When Nb<sub>4</sub>Cu<sub>3</sub>Rh (No. 47) is calculated with PET-OMat-S (machine-learned potential), the V/N is 15.4 Å^3/atom.
We ran HSE06 on Bi<sub>3</sub>SbSe<sub>3</sub> (No. 11) and found that its V/N is 33.4 Å^3/atom.
We ran LDA on Rb<sub>3</sub>CoH<sub>6</sub> (No. 225) and found that its V/N is 14.1 Å^3/atom.
When Ni<sub>3</sub>Cu<sub>2</sub>Al (No. 12) is calculated with PBEsol, the V/N is 11.0 Å^3/atom.